formula & system & theory & remark & result \\
\hline
adsorbed Cl atom on N-precovered Mo(110), N precoverage 8.0 × 10¹⁴ cm⁻² & 1.12 nm² cell & optB88-vdW//rev-vdW-DF2 & the same calculation in rev-vdW-DF2 missed its lab check on clean surfaces & adsorption energy E$_{ads}$ (negative = bound) -3.30 eV; E$_{ads}$ − E$_{ads}$(clean surface), positive if weaker 1.07 eV \\
dicobalt hexacarbonyl tert-butylacetylene adsorbed on 4H-SiC(0001), with one OH on each top Si atom & coverage 0.56 per nm², intact & HSE06-D3//r2SCAN+rVV10 & not checked against measurements; an idealized termination & adsorption energy (negative if bound) -0.85 eV \\
CH3CH(CH3)CH3 adsorbed on Ru(0001) & - & RPBE//rev-vdW-DF2 & the same calculation in rev-vdW-DF2 missed its lab check & adsorption energy E$_{ads}$ (negative = bound) 0.26 eV; ΔE$_{f}$ [CH$_{4}$(g)/H$_{2}$(g) reference] 2.63 eV \\
AlMe2Cl on the (110) face of bare Cu & coverage 0.93 per nm², intact & rev-vdW-DF2 & the same calculation in r2SCAN+rVV10 missed its lab check; counts from the monomer, though the vapour can be largely dimers & adsorption energy (negative if bound) -1.51 eV \\
SiMe4 adsorbed on β-Si3N4(0001) with 6.0 OH and 6.0 NH per nm² & coverage 0.67 per nm², intact & RPBE-D3//r2SCAN+rVV10 & not checked against measurements; the surface is metastable, as it has a lower form & adsorption energy (negative if bound) -0.38 eV \\
H$_{2}$O on the α-cristobalite SiO$_{2}$(101) facet with 4.9 F atoms per nm² & coverage 0.61 per nm², intact & RPA@PBEsol//r2SCAN+rVV10 & not checked against measurements & adsorption energy (negative if bound) -0.23 eV \\
ClF$_{3}$ adsorbed on fluorinated β-Ga$_{2}$O$_{3}$(010) with 2.9 terminal and 8.7 bridging F per nm² & coverage 0.73 per nm², intact & RPBE-D3//r2SCAN+rVV10 & not checked against measurements; the surface is metastable, as it has a lower form & adsorption energy (negative if bound) -0.88 eV \\
hydroxylated α-Al$_{2}$O$_{3}$(0001) (15.3 bridging OH per nm²) with adsorbed Fe(CO)$_{5}$ & coverage 0.73 per nm², intact & rev-vdW-DF2//r2SCAN+rVV10 & not checked against measurements & adsorption energy (negative if bound) -0.51 eV \\
Cl-precovered (10.3 atoms/nm²), Si-terminated C54-TiSi$_{2}$(111) with adsorbed Si$_{2}$H$_{6}$ & 1.36 nm² cell & r2SCAN+rVV10//rev-vdW-DF2 & the same calculation in rev-vdW-DF2 missed its lab check on clean surfaces; the surface itself rearranges; the layer rearranges into a lower form than its reference; an adsorbed state may be short-lived; it may split as it lands; the layer has a lower arrangement that the search missed; may include a further rebuilding of the surface & adsorption energy E$_{ads}$ (negative = bound) -0.29 eV \\
Si(nPr)(OMe)3 adsorbed on bare Co(0001) & coverage 0.68 per nm², intact & vdW-DF2 & the same calculation in r2SCAN+rVV10 missed its lab check & adsorption energy (negative if bound) -0.83 eV \\
WCl$_{6}$/Si(100) adsorption system, bare p(2×2) substrate with buckled dimers & coverage 0.85 per nm², intact & RPBE-D3//r2SCAN+rVV10 & the same calculation in r2SCAN+rVV10 missed its lab check; partly dissociated, with a bond stretched by over 18%; at best metastable, as a reacted form is lower in r2SCAN+rVV10 & adsorption energy (negative if bound) -2.72 eV \\
NbF$_{3}$* on Si-terminated NbSi$_{2}$(10$\bar{1}$2) & - & optB88-vdW//rev-vdW-DF2 & the same calculation in rev-vdW-DF2 missed its lab check; the surface itself rearranges; some starts fell apart, so it may be short-lived & adsorption energy E$_{ads}$ (negative = bound) -3.42 eV; formation energy w.r.t. Nb(s) + HF(g) + H$_{2}$(g) -4.10 eV \\
ZnEt2 adsorbed on Si0.5Ge0.5(100)-(2×1), with one H on each dimer atom & coverage 0.82 per nm², intact & ωB97M-V//r2SCAN+rVV10 & not checked against measurements; one random arrangement of the alloy; at best metastable, as a reacted form is lower in r2SCAN+rVV10 & adsorption energy (negative if bound) -0.59 eV \\
adsorbed HCl on bare W(110) & coverage 0.88 per nm², intact & rev-vdW-DF2 & the same calculation in r2SCAN+rVV10 missed its lab check; at best metastable, as a reacted form is lower in r2SCAN+rVV10 & adsorption energy (negative if bound) -0.34 eV \\
GaMe3 adsorbed on bare monoclinic ZrO2(-111) & coverage 0.75 per nm², intact & RPA@PBEsol//r2SCAN+rVV10 & not checked against measurements & adsorption energy (negative if bound) -1.29 eV \\
CF$_{2}$ adsorbed on the clean m-HfO$_{2}$($\bar{1}$11) surface & coverage 0.76 per nm², intact & RPBE-D3//r2SCAN+rVV10 & not checked against measurements; at best metastable, as a reacted form is lower in r2SCAN+rVV10 & adsorption energy (negative if bound) -1.48 eV \\
CH$_{2}$NH/TiN(100) with mixed N/Ti termination & - & r2SCAN+rVV10//rev-vdW-DF2 & the same calculation in rev-vdW-DF2 missed its lab check & adsorption energy E$_{ads}$ (negative = bound) -1.14 eV; formation energy relative to CH$_{4}$(g), NH$_{3}$(g) and H$_{2}$(g) 1.55 eV \\
EtSH adsorbed on bare NiSi(010), in the setting Pnma, whose b is the shortest axis & coverage 0.89 per nm², intact & rev-vdW-DF2 & not checked against measurements; the thin slab distorts; the surface is metastable, as it has a lower form; at best metastable, as a reacted form is lower in r2SCAN+rVV10 & adsorption energy (negative if bound) -1.00 eV \\
EtSH adsorbed on Ge(100)-(2×1), with one Cl on each dimer atom & coverage 0.78 per nm², intact & r2SCAN+rVV10 & not checked against measurements & adsorption energy (negative if bound) -0.27 eV \\
CH2CHNH2 adsorbed on Al/Ni-terminated NiAl(110) & - & RPBE//rev-vdW-DF2 & the same calculation in rev-vdW-DF2 missed its lab check & adsorption energy E$_{ads}$ (negative = bound) 0.04 eV; formation energy relative to CH$_{4}$(g), NH$_{3}$(g) and H$_{2}$(g) 3.07 eV \\
aniline/Pd(111) (clean surface) & coverage 0.95 per nm², intact & vdW-DF2 & the same calculation in r2SCAN+rVV10 missed its lab check & adsorption energy (negative if bound) -0.93 eV \\
SF$_{6}$ on θ = 0.25 ML O (fcc hollows, 2×2) on Ir(111) & coverage 0.98 per nm², intact & vdW-DF2 & not checked against measurements & adsorption energy (negative if bound) -0.27 eV \\
SiH$_{2}$I$_{2}$/fluorinated w-ZnO(10$\bar{1}$0) (11.9 F nm⁻²) & coverage 0.75 per nm², intact & ωB97M-V//r2SCAN+rVV10 & not checked against measurements; the surface is metastable, as it has a lower form; at best metastable, as a reacted form is lower in r2SCAN+rVV10 & adsorption energy (negative if bound) -0.69 eV \\
HfI$_{4}$ on an initially clean (111) surface of CoSi$_{2}$, topmost layers Si-Co-Si & coverage 0.91 per nm², intact & rev-vdW-DF2 & not checked against measurements; at best metastable, as a reacted form is lower in r2SCAN+rVV10 & adsorption energy (negative if bound) -2.03 eV \\
MoOCl$_{3}$ adsorbed on the O-precovered (12.1 nm⁻²), Si-terminated (112) surface of tetragonal MoSi$_{2}$ & 1.24 nm² cell & r2SCAN+rVV10//rev-vdW-DF2 & the same calculation in rev-vdW-DF2 missed its lab check on clean surfaces; the surface itself rearranges; it may split as it lands; the layer has a lower arrangement that the search missed; may include a further rebuilding of the surface & adsorption energy E$_{ads}$ (negative = bound) -0.70 eV \\
aniline adsorbed on amorphous Si2N2O with 1.7 NH2, 3.4 OH and 3.4 NH per nm² & coverage 0.85 per nm², intact & rev-vdW-DF2//r2SCAN+rVV10 & not checked against measurements; one small patch, and a learned potential made the glass; the surface is metastable, as it has a lower form & adsorption energy (negative if bound) -0.79 eV \\
HCOOH on the diamond (100) (2×1) reconstructed surface with each dimer atom capped by one H & coverage 0.99 per nm², intact & RPBE-D3//r2SCAN+rVV10 & not checked against measurements & adsorption energy (negative if bound) -0.25 eV \\
adsorbed H$_{2}$O$_{2}$ on bare Rh(111) & coverage 1.01 per nm², intact & r2SCAN+rVV10 & this method missed its lab check; at best metastable, as a reacted form is lower in r2SCAN+rVV10 & adsorption energy (negative if bound) -0.79 eV \\
SiH2(NMe2)2 adsorbed on a free monolayer of MoS2 & coverage 0.72 per nm², intact & rev-vdW-DF2//r2SCAN+rVV10 & not checked against measurements & adsorption energy (negative if bound) -0.47 eV \\
EtOH adsorbed on bare Al(111) & coverage 0.91 per nm², intact & rev-vdW-DF2 & the same calculation in r2SCAN+rVV10 missed its lab check & adsorption energy (negative if bound) -0.58 eV \\